Pb₂NbIrO₆ (Fm-3m) was studied in HLE17 (remark: doubtful), where its electron band mass equals 0.39 m_0.